Crystal	Space group	Case	Functional	Strain energy [meV per atom]	Tangential stress [GPa]
wurtzite CdTe	P63mc	+3% shear strain between [11-20] and [1-100]	DFT (LDA)	1.191	0.376